{"formula": "Rb2In2As2O", "sg": "C2/m", "xc": "DFT-HSE06", "formation enthalpy [eV/atom]": -0.8}
{"formula": "orthorhombic Pb₄Au₃CuEu₂", "sg": "C222, orthorhombic", "xc": "BEEF-vdW", "remark": "doubtful: it includes the strain energy of another functional's geometry", "formation enthalpy [eV/atom]": -0.2}
{"formula": "trigonal MgMoNbC", "sg": "P-3m1, trigonal", "xc": "PET-OMAD-S (machine-learned potential)", "formation enthalpy [eV/atom]": -0.2}
{"formula": "trigonal Cd₃ZnSTe₃", "sg": "P3m1, trigonal", "xc": "DFT-HSE06", "formation enthalpy [eV/atom]": -0.5}
{"formula": "TiAlRu", "sg": "Pmma", "xc": "DFT-r2SCAN", "formation enthalpy [eV/atom]": -0.5}
{"formula": "tetragonal Al₃PtFe₂", "sg": "P4/mmm, tetragonal", "xc": "DFT-PBEsol", "formation enthalpy [eV/atom]": -0.6}
{"formula": "Pb2SiS4", "sg": "P21/m", "xc": "optB88-vdW", "formation enthalpy [eV/atom]": -0.8}
{"formula": "P4S3", "sg": "R-3m", "xc": "DFT (LDA)", "remark": "doubtful: it includes the strain energy of another functional's geometry", "formation enthalpy [eV/atom]": -0.2, "measured": "P4S3 (Pnma): formation enthalpy -155 kJ/mol (298 K, relative to red phosphorus)"}